[SevenNet-0 (machine-learned potential)] Sr4HfO6 (R-3c): energy of formation = -3.01 eV/atom